Compound	Symmetry	Case	Functional	Remark	Result
CaMgGe	F-43m	-	PET-OMAD-S (machine-learned potential)	-	bulk modulus B 46 GPa
LaCoNiAs2	F222	-	TM	-	total magnetic moment per atom 0.2 μB per atom
ordered InP0.5As0.5	I-42d	-	rSCAN	-	electron band mass 0.04 mₑ
ordered In0.5Ga0.5As0.25P0.75	R3m	-	r²SCAN	-	lowest zone-center optical phonon frequency (negative if imaginary) 44.42 1/cm
TaTi2N3	P31m	-	GGA-PBEsol	without LO-TO splitting	maximum zone-center phonon frequency (no LO-TO splitting) 604 1/cm
AgAlSiTe3Se	P1	-	DFT-LDA	-	cell volume per atom 27 A^3/atom
TiNbCoSi2	I-4m2	-	SevenNet-0 (machine-learned potential)	without LO-TO splitting	maximum zone-center phonon frequency (no LO-TO splitting) 584 1/cm
Ge3S5Te	P31m	-	r²SCAN+SOC	-	theoretical VBM–CBM gap 0.3 eV
Mo6RhNi	Pm-3	-	MACE-MPA-0 (machine-learned potential)	-	lowest zone-center optical phonon frequency (negative if imaginary) 72.02 1/cm
double perovskite Cs2AgInF6	-	-	GGA-PBEsol	without LO-TO splitting	maximum zone-center phonon frequency (no LO-TO splitting) 472 1/cm
ordered CrTe0.75Se1.25	R3	-	r²SCAN	-	formation energy from the elements -0.5 eV/atom
Na2LiGaI4	I4/mmm	-	PET-OMat-S (machine-learned potential)	-	lowest zone-center optical phonon frequency (negative if imaginary) -103.4 1/cm
RhCu2In	I-4m2	cell parameters taken from RhZn2In	HISS	-	average DOS within approximately ±0.2 eV of the Fermi level 0.296 states/eV per atom; average Fermi velocity 9.049 10⁵ m/s
ordered WTiTe2.5Se1.5	Pm	-	rVV10	-	cell volume per atom 26 A^3/atom
YScV2O8	I-4	+0.75% biaxial strain in the (001) plane	GGA-PBEsol	-	static k value 23
ordered MgTe0.25Se0.75	Pm-3m	+2% biaxial strain in (111), no Poisson relaxation	HISS	-	theoretical minimum vertical band gap 2.244 eV; E_strain 8.071 meV atom⁻¹; average in-plane stress (tensile positive) 2.833 GPa